Calculated properties

## Ga4Fe4N (space group #139)
PBEsol results
remark: doubtful: the cell and its end members may not have kept one structure
mixing enthalpy with respect to I4/mmm Fe8N and I4/mmm Ga8N: 51.87 meV/atom